Calculations on one impact of a neutral 5 eV H atom on F-bearing amorphous Al2O3, rearranged (perpendicular incidence, target point 0.1 Å from the highest Al, line 0.84 Å from F lying 1.3 Å above the top and 0.10 Å from Al lying at the top, substrate at 0 K, depth zero at the host's highest atom and negative above it) with r²SCAN molecular dynamics (remark: one trajectory, not a mean; a learned potential made the glass) yield an Ek(slab) after 72.8 fs of 0.33 eV. Calculations on one impact of a neutral 25 eV Ne atom on MoS2 in the monolayer limit (normal incidence, aimed 0.1 Å from the highest Mo atom, path passing 1.77 Å from one top S and 1.80 Å from another, slab at 0 K, depth below the host's highest atom (negative above)) with r²SCAN molecular dynamics (remark: one trajectory, not a mean) yield an Ek(slab) after 32.2 fs of 10.61 eV, an Ek(slab) after 40.3 fs of 7.77 eV, an Ek(slab) after 47.9 fs of 6.27 eV, an Ek(slab) after 55.2 fs of 5.78 eV, an Ek(slab) after 98.4 fs of 5.84 eV and an Ek(slab) after 685.4 fs of 5.51 eV. Calculations on one impact of a neutral 35 eV Ar atom on rearranged form of bare β-Si3N4(0001) (incident along the normal, aimed at a point 0.1 Å from the highest atom, which is N, on a line that passes 0.10 Å from N at the top and 1.47 Å from Si 0.6 Å below the top, slab at 0 K, depths below the host's highest atom, negative above it) with r²SCAN molecular dynamics (remark: one trajectory, not a mean) yield an Ek(slab) after 1 fs of 0.00 eV, an Ek(slab) after 6 fs of 0.00 eV, an Ek(slab) after 11 fs of 0.06 eV, an Ek(slab) after 16.1 fs of 1.51 eV, an Ek(slab) after 17.2 fs of 2.33 eV and an Ek(slab) after 23.2 fs of 8.26 eV. Calculations on one impact of a neutral 50 eV Ar atom on bare W(110) (incident at 55° from the normal, on a line that passes 1.26 Å from W at the top and 1.01 Å from W at the top, slab at 0 K, depths below the host's highest atom, negative above it) with r²SCAN molecular dynamics (remark: one trajectory, not a mean) yield an Ek(slab) after 74.8 fs of 4.89 eV, an Ek(slab) after 115.4 fs of 3.14 eV and an Ek(slab) after 157.4 fs of 3.28 eV. With r²SCAN molecular dynamics, we obtain for one impact of a neutral 50 eV Ar atom on initially bare monoclinic HfO2(-111), after adding 10.7 HF per nm² (θ = 0° from the surface normal, impact parameter b = 1.26 Å (H, depth 0.3 Å) and 1.79 Å (F, depth 0.2 Å), T_slab = 0 K, depth = 0 at the topmost host atom, negative above) (remark: the total energy wasn't well conserved; one trajectory, not a mean) an Ek(slab) after 0.8 fs of 0.00 eV, an Ek(slab) after 5 fs of 0.00 eV, an Ek(slab) after 9.2 fs of 0.01 eV, an Ek(slab) after 13.5 fs of 0.19 eV, an Ek(slab) after 17.9 fs of 1.51 eV and an Ek(slab) after 22.5 fs of 3.84 eV. With r²SCAN molecular dynamics, we obtain for one impact of a neutral 25 eV Ar atom on H-terminated Si(111) with 5.2 H per nm² replaced by Br (perpendicular incidence, target point 0.1 Å from the highest Si, line 0.11 Å from H lying 1.5 Å above the top and 0.10 Å from Si lying at the top, substrate at 0 K, depth zero at the host's highest atom and negative above it) (remark: one trajectory, not a mean) an Ek(slab) after 35.3 fs of 6.24 eV, an Ek(slab) after 47.2 fs of 10.00 eV, an Ek(slab) after 154.3 fs of 4.05 eV, an Ek(slab) after 260.7 fs of 4.76 eV, an Ek(slab) after 300.9 fs of 4.49 eV and an Ek(slab) after 357 fs of 5.71 eV. With r²SCAN molecular dynamics, we obtain for one impact of a neutral 25 eV Ne atom on bare Mo(110) (incident along the normal, aimed at a point 0.1 Å from the highest Mo atom, on a line that passes 0.10 Å from Mo at the top and 1.47 Å from Mo 2.1 Å below the top, slab at 0 K, depths below the host's highest atom, negative above it) (remark: one trajectory, not a mean) an Ek(slab) after 0.8 fs of 0.00 eV, an Ek(slab) after 5 fs of 0.00 eV, an Ek(slab) after 9.3 fs of 0.00 eV, an Ek(slab) after 13.5 fs of 0.01 eV, an Ek(slab) after 18.4 fs of 2.72 eV and an Ek(slab) after 22.1 fs of 10.64 eV.